Computed values

crystal, space group, functional, ΔHf [eV/atom]
Mo3CrC3, Amm2, r2SCAN meta-GGA, -0.10
GaNbO2, P21/m, r2SCAN meta-GGA, -2.04
Ni3Ga2Ge, P-6m2, r2SCAN meta-GGA, -0.37
Co6PdPt, P-6m2, r2SCAN meta-GGA, -0.06
Hf2I3Br3, P-62m, r2SCAN meta-GGA, -1.26
RbBa3Ni2Ir2O12, P-6m2, r2SCAN meta-GGA, -1.72
Ta3CoB4, Pnma, r2SCAN meta-GGA, -0.67
NaLiS, P4/nmm, r2SCAN+rVV10, -1.36